Computed values

glassy SiO₂–BaO (70 mol% SiO₂, 30 mol% BaO) by r²SCAN+rVV10 (remark: a learned potential made the glass) → density 3.481 g/cm³, Young's modulus 53.8 GPa, mean coordination of the cations 5.04, mean bond length 2.157 Å, formation energy -3.11 eV/atom
glassy SiO₂–La₂O₃ (94.2 mol% SiO₂, 5.8 mol% La₂O₃) by r²SCAN (remark: a learned potential made the glass) → static dielectric constant 5.55
glassy Ge₁₂Si₆Se₆₁S₂₁ (at.%) by r²SCAN+rVV10 (remark: a learned potential made the glass) → density 3.595 g/cm³, Young's modulus 11.5 GPa, mean coordination 2.36, mean bond length 2.301 Å, formation energy -0.136 eV/atom
amorphous Hf37Ta30Nb25Y8 oxide by r²SCAN with HSE06's shift (remark: a learned potential made the glass) → calculated Tauc gap 4.45 eV, refractive index at 633 nm 2.106